DFT results

MACE-MPA-0 (machine-learned potential) predicts that ordered PbGe0.25Sn0.75 [Cm, #8] has a ΔHf of 0.19 eV per atom.